Calculated properties

4H-carborundum [P6$_{3}$mc], O$_{\mathrm{C}}$-O$_{\mathrm{C}}$ associate, 4H polytype, charge -1, C1 symmetry by RPBE at r2SCAN's lattice -> bond length O-Si (the shortest at the defect) 1.687 Å, mean distance from O to 2 Si neighbours (for the defect's O with the longer distance to its nearest Si) 1.783 Å
amorphous Si2N2O with 1.7 NH2, 3.4 OH and 3.4 NH per nm², surface O atom (bonded to Si, and to Hf of the adsorbate; accepting an H bond from N; 0.3 Å below the adsorbate-free surface's top heavy atom) beside intact adsorbed HfI4, coverage 0.85 per nm² by r2SCAN+rVV10 (remark: one small patch, and a learned potential made the glass; the surface is metastable, as it has a lower form; a bond of the surface opens) -> bond length O-Si 1.61 Å, bond length O-Hf (to the adsorbate) 2.03 Å, hydrogen-bond length from H to its acceptor (accepted from N) 1.88 Å